MACE-MPA-0 (machine-learned potential) run on AlAu14Mg (P4/mmm), neutral missing gold atom (VAu) (site 5 of 5), 32-atom cell, μ_i = μ_i(pure element) finished: E_form = 0.45 eV
DFT (r2SCAN) run on Mg8SrZn4 (I4/mmm), neutral nitrogen at an interstitial site (N_i), 52-atom cell, μ_i = μ_i(pure element) finished: E_form = -1.60 eV
r2SCAN+D3(BJ) run on INaO3 (Pnma), neutral missing sodium atom (VNa), 40-atom cell, μ_i = μ_i(pure element) finished: E_form = 5.58 eV
hybrid DFT (HSE06) run on BeHg3Te6Zn2 (Cm), neutral missing zinc atom (VZn) (site 2 of 2), 36-atom cell, μ_i = μ_i(pure element) (remark: doubtful: it includes the strain energy of another functional's geometry) finished: E_form = 2.74 eV